WNbS4, atomically thin sheet, biaxially strained in plane by +2.4% by GFN1-xTB (tight binding) => computed band gap 0.00 eV
tetragonal Al3NiW (I4mm, No. 107), P = 5 GPa by DFT (PBE) => computed band gap 0.00 eV
tetragonal AlGaTi2 (P4/mmm, No. 123), +2.25% (001) biaxial strain, out-of-plane dimension fixed by DFT (PBE) => computed band gap 0.00 eV
tetragonal Al2LuLaO6 (I-42m, No. 121), [110] axis strained uniaxially by -1% by DFT (PBE) => computed band gap 3.84 eV
trigonal MoZrSnSe6 (P3m1, No. 156) by DFT (PBEsol) => computed band gap 0.00 eV
CdSb2 (Pna21) by HSE06@PBE => computed band gap 0.98 eV
orthorhombic Ga2TeS (Fmmm, No. 69) by HSE06 hybrid DFT => computed band gap 0.31 eV
HfZrSe4, sheet, -1.5% uniaxial strain along a shortest lattice vector by HSE06 hybrid DFT => computed band gap 0.94 eV